{"formula": "α-cristobalite SiO₂(101) with a single-silanol density of 4.9 nm⁻²", "case": "band of the Si-O stretch of OH bonded to Si (mixed with the bend of OH bonded to Si; motion of the slab's own bonds; one mode per cell) at the reacting site before the step O-Hf(OMe)3* + H2S → O-Hf(OMe)2(SH)* + MeOH (earlier: Hf(OMe)4 monomer binds at O-H and loses OMe as MeOH), cell area 1.6 nm²", "xc": "rev-vdW-DF2", "remark": "not checked against measurements", "infrared intensity I⊥ (per cell, field perpendicular to the surface plane) [km/mol]": 0.0}